First-principles data

Compound; Space group; System; Method; Remark; Result
Sc2Zr2C2NHF; R3m; -; r2SCAN; -; mean atomic volume 11.9 Å3/atom
Li3TaO4; I-43m; ion: H, by: interstitial, directions: 3; r2SCAN (on a learned potential's structures, which DFT didn't relax again where its forces were small, with any size correction from that potential's own relaxations); -; hydrogen interstitial migration energy for three-dimensional diffusion 0.23 eV
TiSb2 (110); I4/mcm; -; r2SCAN+rVV10; -; WF 5.01 eV
Li7TlAg32F40 (011); P1; -; r2SCAN; may be polar; E_surf 0.52 J/m2
WTe2; Pmn21; -; r2SCAN+rVV10; -; mean atomic volume 26.3 Å3/atom
HgAs2O6 (10-12); P-31m; -; r2SCAN+rVV10; -; E_surf 0.85 J/m2
Hf5Hg3N3 (0001); P3m1; -; RPBE; on the first side of (0001), next to Hf; DFT-RPBE energy of side-by-side H2 dissociation products -0.08 eV
LiMgCuAl; F-43m; -; r2SCAN; -; "rigidity modulus 53 GPa; Young's modulus E 127 GPa"
NiIn8Te6; Fm-3m; -; r2SCAN; -; net spin moment 0.00 μB/atom
CuAlTeS; Pmc21; -; r2SCAN; -; "density 4.63 g/cm3; energy above the convex hull of competing phases 85 meV atom⁻¹; cohesive energy 3.79 eV/atom"
SbO(AsO4); P212121; -; r2SCAN+rVV10; -; net spin moment 0.00 μB/atom
Mn3FeGe2; Ibam; -; r2SCAN; -; mean atomic volume 14.6 Å3/atom